Computed values

HfGe [Fm-3m], (001) facet, d_slab = 10.7 Å by DFT-PBEsol -> density of states within about 0.2 eV of the Fermi level 0.229 states/eV per atom